Computed values

Task: estimate the HSE06 result for trigonal Cd₂MnNiO₄ [#156] (1 + 1 superlattice) (remark: not the ground state).
Answer: maximum site-projected spin moment 3.842 Bohr magnetons

Q: What does WC give for hexagonal ordered Ba₀.₅Sr₀.₅MnO₃ [#187] (1 + 1 superlattice)?
A: The maximum site-projected spin moment is 2.554 Bohr magnetons.

Task: estimate the HSE06 result for siderite (FeCO3) [R-3c].
Answer: maximum site-projected spin moment 3.704 Bohr magnetons
Measurements on it find an ordered moment of 5 μB (calcite type, for Fe, neutron diffraction).

Task: estimate the optB88-vdW result for Co2NiPtGe2Si2 [Pmm2] (1 + 1 superlattice).
Answer: maximum site-projected spin moment 0.412 Bohr magnetons

Task: estimate the PBE result for rhombohedral SbAsFeGaO₆ [#146] (2 + 2 superlattice) (remark: not the ground state).
Answer: maximum site-projected spin moment 3.727 Bohr magnetons

Q: What does r2SCAN give for a freestanding sheet of CoI₂ (cobaltous iodide)?
A: The maximum site-projected spin moment is 2.365 Bohr magnetons.

Task: estimate the HSE06 result for monoclinic MgFeS₂O₈ [#12] (1 + 1 superlattice).
Answer: maximum site-projected spin moment 3.721 Bohr magnetons

Q: What does r2SCAN give for A-type gadolinium sesquioxide?
A: The maximum site-projected spin moment is 6.753 Bohr magnetons.

Task: estimate the PBE+D3(BJ) result for a sheet of NiBr2 (two layers, turned 180°, Br over Br).
Answer: maximum site-projected spin moment 1.369 Bohr magnetons and bilayer binding energy 0.176 J/m2

Q: What does MS2 give for tetragonal KLaRu₂O₆ [#123] (remark: doubtful)?
A: The maximum site-projected spin moment is 0.934 Bohr magnetons.

Task: estimate the r2SCAN result for tetragonal ScNbRuFe [#99] (remark: doubtful).
Answer: maximum site-projected spin moment 1.106 Bohr magnetons

Q: What does r2SCAN give for TiGaAl2As4 [P-4m2]?
A: The maximum site-projected spin moment is 0.810 Bohr magnetons.